Simulation summary

When Nb5W2 in R-3m is calculated with HSE12s+SOC, the computed VBM–CBM gap is 0.00 eV.

When LuIn2 in P6/mmm is calculated with DFT (PBEsol), the cell volume per atom is 23.4 Å³ per atom.